LiIn3P2Te2 in P-4m2 | LDA | effective mass of electrons: 0.09 m₀